First-principles data

RPBE//rev-vdW-DF2 run on MoBr4 (g) + 2 HCOOH (g) = Mo (s) + 2 CO2 (g) + 4 HBr (g) (remark: this method missed its lab check, putting depositions too far uphill) finished: ΔE_elec of reaction = 0.81 eV, reaction free energy ΔG(T = 200 °C, pi = 1 bar for each gas) = -1.27 eV, reaction free energy ΔG(T = 300 °C, pi = 1 bar for each gas) = -1.61 eV, reaction free energy ΔG(T = 400 °C, pi = 1 bar for each gas) = -1.96 eV
HSE06 on r²SCAN geometries run on a-InGaZnO (In:Ga:Zn = 1:1:2), O atom (bonded to 2 Ga and 1 Zn; 3.94 Å from the defect) at interstitial H (charge -1; as a hydroxyl; nearest metals Zn at 2.6 Å, Zn at 2.6 Å, Ga at 2.6 Å, Ga at 2.6 Å and In at 2.9 Å) (remark: such values missed their lab check; a learned potential made the glass; metals trap two of the electrons, and in HSE06 such forms are almost never as stable as charge +1; includes a lasting rearrangement of the glass) finished: ¹⁷O quadrupole coupling constant (C_Q) = 4.00 MHz
RPBE run on fcc copper, Au–vacancy pair (AuCu–VCu), in the lowest form on its migration path (remark: a rival form or path lies close; the same calculation in PBEsol missed its lab check) finished: lowest principal value of the force dipole tensor (positive when it dilates the crystal) = 1.2 eV, P2, elastic dipole tensor eigenvalue with P1 ≤ P2 ≤ P3 (positive for expansion) = 2.4 eV, largest principal value of the elastic dipole tensor (positive for lattice expansion) = 2.7 eV
r²SCAN+rVV10 run on amorphous SiO2 with 4.1 OH per nm², reaction [C2H3O2]* + MoO2Br2 → Br* + [C2H3O2]MoO2Br at a full inhibitor layer of acetic acid (bound by AcOH + OH* → C2H3O2* + H2O; 3.4 per nm²), less one molecule per cell,, 1.45 nm² cell (remark: one patch of a glass that a learned potential made; the slab has a lower form) finished: Bader charge on the reacting Si atom in the transition state = 3.21 e, Bader charge on the reacting O atom in the transition state = -1.33 e, Bader charge on the reacting Mo atom in the transition state = 2.48 e, Bader charge on the reacting Br atom in the transition state = -0.63 e
RPBE on r²SCAN geometries run on amorphous Ir45Ta55 with one added Rh atom, relaxed from the largest voids, mean over sites (remark: not checked against measurements; a learned potential made the glass) finished: incorporation energy with respect to bulk Rh = -0.45 eV, insertion energy at the transition state of the easiest hop, with respect to bulk Rh = 0.92 eV
ωB97M-V/SMD//B3LYP-D4 with no outer waters run on aqueous [Ga(C2H3N)(H2O)5]³⁺, octahedral, singlet, ligand bound by 1 N; ligand, in any protonation state: acetonitrile finished: E_HOMO = -13.043 eV, energy of the lowest unoccupied molecular orbital (which may be diffuse) = 0.113 eV, implicit solvation energy = -1839.6 kJ/mol, dipole moment in the center-of-mass frame = 6.69 D
r²SCAN+rVV10 run on otherwise H-covered Ge/Si(001)-(2×1) with 1 ML Ge, reaction Cl* + H* → HCl(g) (recombinative desorption; both atoms leave one Ge atom) with both atoms from the first of two neighbouring top atoms that aren't dimerised (GeH-Cl and GeH-H), 2.36 nm² cell finished: d(H–Cl) at the TS (bond formed) = 1.57 angstrom, transition-state interatomic distance of the Ge–H bond broken in the reaction = 1.70 angstrom, transition-state interatomic distance of the Ge–Cl bond broken in the reaction = 2.70 angstrom, lower limit of the transition-state imaginary frequency = 651 cm⁻¹
ωB97M-V//ωB97X-D3(BJ) run on gaseous FeOBr, name: bromooxoiron finished: Fe 3d weight in the excess-electron MO of the relaxed anion = 100 %, RMS radius of the excess-electron orbital in the relaxed anion = 0.8 angstrom
LAK on r²SCAN geometries run on InGaZnO4 in the amorphous state, Ga atom (bonded to 4 O; 2.70 Å from the defect) at an O vacancy (charge +2; the missing O was bonded to 1 In, 1 Ga and 1 Zn; nearest metals Zn at 2.3 Å, In at 2.6 Å, Ga at 2.7 Å, Zn at 3.2 Å and In at 3.4 Å) (remark: such values missed their lab check; a learned potential made the glass) finished: C_Q(⁷¹Ga) = 15.3 MHz
rev-vdW-DF2 run on decomposition of surface-bound Zn(C2H5)Cl to surface-bound Zn(C2H5) and chlorine adatom on Ni(111) (remark: this method missed its lab check; no saddle, as the path falls straight to the products; a reactant or product has no intact minimum) finished: E_max(proposed path) − E(gas-phase reactant) = -1.71 eV
HSE06 on r²SCAN+rVV10 geometries run on substrate-free ultrathin HfO2 film (polar orthorhombic Pmn21 parent phase, (110) orientation, 4 cation layers), indexed on a 3.4 × 5.1 × 3.8 Å cell, bare (remark: not checked against measurements; the k-mesh can miss a band edge) finished: ionization energy averaged over both surfaces = 7.53 eV, mean electron affinity of the two faces = 2.34 eV, computed Eg (counting any surface states) = 5.19 eV
r²SCAN+rVV10 run on otherwise Br-passivated Si(001)-2×1 surface, reaction SiHCl3(g) → SiHCl2* + Cl* (dissociative adsorption) at the two atoms of one dimer (bare Si and bare Si), 2.36 nm² cell finished: TS distance between the two Si atoms that become bonded = 2.93 angstrom, d(Cl–Si) at the TS (bond formed) = 2.25 angstrom, transition-state interatomic distance of the Si–Cl bond broken in the reaction = 2.26 angstrom, lower limit of the transition-state imaginary frequency = 82 cm⁻¹
optB88-vdW//rev-vdW-DF2 run on vanadium trialuminide in I4/mmm, (101) surface plane, outer planes as cut: Al/V/Al/Al at depths of 0.0/0.9/1.7/2.6 Å, axes: 3.8 × 3.8 × 8.3 Å (remark: not checked against measurements) finished: work function = 4.66 eV
r²SCAN+rVV10 run on wurtzite-structure ZnO with an overall cation-site Mg fraction of 50% and the dopants filling adjacent cation layers along c in turn, stress-free, Zn24Mg24O48 cell finished: average Z*_Born(Mg) for directions perpendicular to c = 1.80 e, average cc component of the Born effective charge tensor of Mg = 2.12 e, average Z*_Born(Zn) for directions perpendicular to c = 2.08 e, average cc component of the Born effective charge tensor of Zn = 1.84 e, average Z*_Born(O) for directions perpendicular to c = -1.94 e, average cc component of the Born effective charge tensor of O = -1.98 e
PBE0-D3(BJ)//ωB97X-D3(BJ) run on I⁻ + InBr⁺ ion-pair channel of gas-phase InBrI under electron impact (remark: not checked against measurements) finished: 0 K thermochemical limit for the reaction = 7.20 eV
harmonic transition-state theory on optB88-vdW//rev-vdW-DF2 run on the reaction SiI2N(C(CH3)(NCH(CH3)2))(CH(CH3)2)* → iPr-amd* + SiI2* on Ni-terminated δ-Ni2Si(100) (axes b < a < c), iPr-amd: N,N'-diisopropylacetamidinate (remark: the same calculation in rev-vdW-DF2 missed its lab check on barriers; a bond is so stretched that an adsorbate may be little more than its pieces) finished: lg(k_rev/s⁻¹) at 300 °C, site-normalised, unit coverages = 1.8